{"formula": "tetragonal GeTiY", "sg": "I4/mmm, #139", "xc": "r2SCAN", "Js [T]": 0.34, "spin polarisation at the Fermi level [%]": 42}